First-principles data

Q: What does r2SCAN+rVV10 give for Sn6AsTe3S2 (C2/m)?
A: The L* (CIELAB colour) is 86, the a* coordinate in CIELAB color space is 0.00, the b* value is 1 and the metric chroma C*ab is 1.

Q: What does r²SCAN give for Pd5Sn3 (Cmmm)?
A: The L* (CIELAB colour) is 79, the a* coordinate in CIELAB color space is -1, the b* value is 11 and the metric chroma C*ab is 11.

Task: estimate the r²SCAN result for RhZnAl3 intermetallic (P21/c).
Answer: L* (CIELAB colour) 80, a* coordinate in CIELAB color space -2, b* value -1 and metric chroma C*ab 2

Task: estimate the r²SCAN result for MgAg3Zn (C2/c).
Answer: L* (CIELAB colour) 88, a* coordinate in CIELAB color space 6, b* value 8 and metric chroma C*ab 10